molybdenum trioxide (Pc, No. 7), holes / HSE06 + SOC / Seebeck coefficient at 900 K (doping 1e+18 per cm³) 878 μV/K / Seebeck coefficient at 900 K (doping 1e+19 per cm³) 680 μV/K / Seebeck coefficient at 900 K (doping 1e+20 per cm³) 482 μV/K / Seebeck coefficient at 900 K (doping 1e+21 per cm³) 287 μV/K
cadmium sulfide (R3m, No. 160), holes / r2SCAN + SOC / Seebeck coefficient at 900 K (doping 1e+18 per cm³) 736 μV/K / Seebeck coefficient at 900 K (doping 1e+19 per cm³) 538 μV/K / Seebeck coefficient at 900 K (doping 1e+20 per cm³) 341 μV/K / Seebeck coefficient at 900 K (doping 1e+21 per cm³) 157 μV/K
ZnGaAlSe4 (I-4), electrons / r2SCAN + SOC / Seebeck coefficient at 900 K (doping 1e+18 per cm³) -464 μV/K / Seebeck coefficient at 900 K (doping 1e+19 per cm³) -275 μV/K / Seebeck coefficient at 900 K (doping 1e+20 per cm³) -150 μV/K
praseodymium pentaphosphide (P21/m, No. 11), free carriers (electrons) / HSE06 / Seebeck coefficient at 900 K (doping 1e+18 per cm³) -176 μV/K / Seebeck coefficient at 900 K (doping 1e+19 per cm³) -317 μV/K / Seebeck coefficient at 900 K (doping 1e+20 per cm³) -173 μV/K
C2H3CuN4S (P21/c, No. 14), free carriers (electrons) / HSE06 + SOC (remark: The electrons are so heavy that they may hop rather than move in bands, which the calculation assumes) / Seebeck coefficient at 900 K (doping 1e+18 per cm³) -818 μV/K / Seebeck coefficient at 900 K (doping 1e+19 per cm³) -620 μV/K / Seebeck coefficient at 900 K (doping 1e+20 per cm³) -421 μV/K / Seebeck coefficient at 900 K (doping 1e+21 per cm³) -220 μV/K
indium monoselenide (I4/mmm, No. 139), free carriers (electrons) / HSE06 + SOC / Seebeck coefficient at 900 K (doping 1e+18 per cm³) -46 μV/K / Seebeck coefficient at 900 K (doping 1e+19 per cm³) -74 μV/K / Seebeck coefficient at 900 K (doping 1e+20 per cm³) -168 μV/K / Seebeck coefficient at 900 K (doping 1e+21 per cm³) -60 μV/K
Mg2TeS (I-42d), holes / HSE06 + SOC / Seebeck coefficient at 900 K (doping 1e+18 per cm³) 804 μV/K / Seebeck coefficient at 900 K (doping 1e+19 per cm³) 605 μV/K / Seebeck coefficient at 900 K (doping 1e+20 per cm³) 408 μV/K / Seebeck coefficient at 900 K (doping 1e+21 per cm³) 213 μV/K
ZnAlPSe (R3m, No. 160), free carriers (electrons) / r2SCAN + SOC / Seebeck coefficient at 900 K (doping 1e+18 per cm³) -632 μV/K / Seebeck coefficient at 900 K (doping 1e+19 per cm³) -435 μV/K / Seebeck coefficient at 900 K (doping 1e+20 per cm³) -245 μV/K / Seebeck coefficient at 900 K (doping 1e+21 per cm³) -106 μV/K
cubic antiperovskite Ca3GeO (Pm-3m), electrons / HSE06 + SOC / Seebeck coefficient at 900 K (doping 1e+18 per cm³) -80 μV/K / Seebeck coefficient at 900 K (doping 1e+19 per cm³) -288 μV/K / Seebeck coefficient at 900 K (doping 1e+20 per cm³) -149 μV/K
C6H6CuN5 (Pmmn, No. 59), holes / r2SCAN + SOC / Seebeck coefficient at 900 K (doping 1e+18 per cm³) 799 μV/K / Seebeck coefficient at 900 K (doping 1e+19 per cm³) 601 μV/K / Seebeck coefficient at 900 K (doping 1e+20 per cm³) 402 μV/K / Seebeck coefficient at 900 K (doping 1e+21 per cm³) 201 μV/K
AgCuHgSnTe4 (I-4, No. 82), free carriers (electrons) / HSE06 + SOC / Seebeck coefficient at 900 K (doping 1e+18 per cm³) -105 μV/K / Seebeck coefficient at 900 K (doping 1e+19 per cm³) -154 μV/K / Seebeck coefficient at 900 K (doping 1e+20 per cm³) -120 μV/K
Ba3Sc2WO9 (P-3m1, No. 164), holes / HSE06 + SOC / Seebeck coefficient at 900 K (doping 1e+18 per cm³) 843 μV/K / Seebeck coefficient at 900 K (doping 1e+19 per cm³) 644 μV/K / Seebeck coefficient at 900 K (doping 1e+20 per cm³) 446 μV/K / Seebeck coefficient at 900 K (doping 1e+21 per cm³) 250 μV/K
Cu4HfTe4 (I-42m, No. 121), free carriers (electrons) / r2SCAN + SOC (remark: The undoped crystal's own electrons and holes change the coefficient by 10 μV/K or more up to 10¹⁸ per cm³ at 900 K, and the second set's often at heavier doping and lower temperature too. Those values hang on the gap, and on giving electrons and holes the same relaxation time. r2SCAN usually makes a gap too narrow. HSE06 gives these bands a gap of 1.88 eV) / Seebeck coefficient at 900 K (doping 1e+18 per cm³) -709 μV/K / Seebeck coefficient at 900 K (doping 1e+19 per cm³) -522 μV/K / Seebeck coefficient at 900 K (doping 1e+20 per cm³) -325 μV/K / Seebeck coefficient at 900 K (doping 1e+21 per cm³) -144 μV/K
stannite-type Cu2HgGeS4, holes / r2SCAN + SOC (remark: The undoped crystal's own electrons and holes change the coefficient by 10 μV/K or more up to 10¹⁹ per cm³ at 600 K and up to 10²⁰ at 900 K, and the second set's often at heavier doping and lower temperature too. Those values, of which some even have their sign reversed, hang on the gap, and on giving electrons and holes the same relaxation time. r2SCAN usually makes a gap too narrow. HSE06 gives these bands a gap of 1.09 eV) / Seebeck coefficient at 900 K (doping 1e+18 per cm³) -107 μV/K / Seebeck coefficient at 900 K (doping 1e+19 per cm³) 33 μV/K / Seebeck coefficient at 900 K (doping 1e+20 per cm³) 336 μV/K / Seebeck coefficient at 900 K (doping 1e+21 per cm³) 179 μV/K
Sr3LaP3 (P213, No. 198), free carriers (electrons) / HSE06 + SOC / Seebeck coefficient at 900 K (doping 1e+18 per cm³) -762 μV/K / Seebeck coefficient at 900 K (doping 1e+19 per cm³) -564 μV/K / Seebeck coefficient at 900 K (doping 1e+20 per cm³) -367 μV/K / Seebeck coefficient at 900 K (doping 1e+21 per cm³) -177 μV/K
strontium hexafluorogermanate (R-3, No. 148), holes / HSE06 + SOC (remark: The holes are so heavy that they may hop rather than move in bands, which the calculation assumes) / Seebeck coefficient at 900 K (doping 1e+18 per cm³) 930 μV/K / Seebeck coefficient at 900 K (doping 1e+19 per cm³) 732 μV/K / Seebeck coefficient at 900 K (doping 1e+20 per cm³) 533 μV/K / Seebeck coefficient at 900 K (doping 1e+21 per cm³) 335 μV/K